{"formula": "ordered Zn1.5Hg0.5GeTe4", "sg": "C2", "xc": "MS0", "remark": "doubtful: it includes the strain energy of another functional's geometry", "Hg2GeTe4–Zn2GeTe4 mixing energy (I-4 endmembers as reference) [meV atom⁻¹]": -1.448}